Calculations on NaMg3Hg2 (Pmma) with r2SCAN yield a net magnetization of 0.00 Bohr magnetons per atom.
Calculations on Y4SbTe3 (R-3m) with r2SCAN yield a net magnetization of 0.00 Bohr magnetons per atom.
With r2SCAN, we obtain for TiMnGa2 (P4/mmm) (remark: the magnetic order is undecided) a net magnetization of 0.83 Bohr magnetons per atom.
With r2SCAN, we obtain for ZrTiZn2 (Fm-3m) a net magnetization of 0.00 Bohr magnetons per atom.
Calculations on calcite-type iron(III) borate (R-3c) with r2SCAN yield a net magnetization of 0.00 Bohr magnetons per atom.
With r2SCAN+rVV10, we obtain for CaGa2P2 (P6_3/mmc) a net magnetization of 0.00 Bohr magnetons per atom.
Calculations on In3Se2 (R-3m) with r2SCAN yield a net magnetization of 0.00 Bohr magnetons per atom.
With r2SCAN+U, we obtain for PbMn4O8 (C2/m) (remark: the magnetic order is undecided) a net magnetization of 1.08 Bohr magnetons per atom.
Calculations on SrCeSi4 (I-4m2) with r2SCAN (remark: the magnetic order is undecided) yield a net magnetization of 0.00 Bohr magnetons per atom.
With r2SCAN, we obtain for SrNdPt4 (F-43m) (remark: 4f moments left out) a net magnetization of 0.00 Bohr magnetons per atom.
With PBEsol, we obtain for Ti2NbBi (P4_2/mmc) a net magnetization of 0.00 Bohr magnetons per atom.
Calculations on Zr4MoN4 (I4/m) with r2SCAN yield a net magnetization of 0.00 Bohr magnetons per atom.
With r2SCAN, we obtain for Na3Tl4 (R-3m) a net magnetization of 0.00 Bohr magnetons per atom.
With rev-vdW-DF2, we obtain for LaHg2 (P6/mmm) a net magnetization of 0.00 Bohr magnetons per atom.
Calculations on K3AlO3 (C2/m) with HSE06 yield a net magnetization of 0.00 Bohr magnetons per atom.
With r2SCAN, we obtain for Mn4GaAl5 (C2/m) a net magnetization of 1.15 Bohr magnetons per atom.
With r2SCAN+rVV10, we obtain for HgZn4Se5 (R3m) a net magnetization of 0.00 Bohr magnetons per atom.
Calculations on La2SbS5 (P-1) with r2SCAN yield a net magnetization of 0.00 Bohr magnetons per atom.
Calculations on CuGaSiSe4 (I-4) with r2SCAN yield a net magnetization of 0.00 Bohr magnetons per atom.
With r2SCAN, we obtain for bixbyite indium sesquioxide (Ia-3) a net magnetization of 0.00 Bohr magnetons per atom.
With r2SCAN, we obtain for Th4Ni2C5 (Pmmm) a net magnetization of 0.00 Bohr magnetons per atom.
Calculations on Na2SiS3 (Cmc2_1) with r2SCAN yield a net magnetization of 0.00 Bohr magnetons per atom.
With r2SCAN, we obtain for HfFe2Si2 (Pbcm) a net magnetization of 0.00 Bohr magnetons per atom.
With r2SCAN, we obtain for Sc4GeS2 (Cmcm) a net magnetization of 0.00 Bohr magnetons per atom.